First-principles data

Compound	Space group	Case	Theory	Remark	Result	experiment
intermetallic Y3Ru2Al9	Immm, #71	-	rev-vdW-DF2	-	density of states within about 0.4 eV of the Fermi level 0.411 states/eV per atom	-
TiPdNiAl	F-43m	-	EAM (force field)	-	elastic constant C11 73.22 GPa; elastic constant C12 92.48 GPa; elastic constant C44 52.91 GPa	-
alpha-quartz SiO2	P3_221, #154	point defect Pb_Si, 1 in 9	r²SCAN	-	calculated gap between filled and empty levels 3.065 eV	-
LaHCl2	R3m, #160	-	r2SCAN+D3(BJ)	-	volume 22.7 Å³/atom	-
VRuTe3	R-3	-	GGA-PBEsol	-	formation energy -0.22 eV/atom	-
Ga5P4As	I-4m2	(100) surface, 3.9 Å film	HSE	-	calculated smallest direct gap 2.614 eV	GaP0.8As0.2 (alloy, F-43m): smallest direct gap = 2.44 eV (polycrystal, 1e+17 carriers per cm³, 300 K, electroreflectance)
lanthanum nickel germanide LaNi4Ge2	I4/mcm, #140	(101) surface, 13.1 Å film	r²SCAN	-	calculated band gap 0.00 eV	-
AuAg2In	I-4m2	(100) surface, 6.3 Å film	WC	doubtful: it includes the strain energy of another functional's geometry	surface energy 1.12 J/m2	-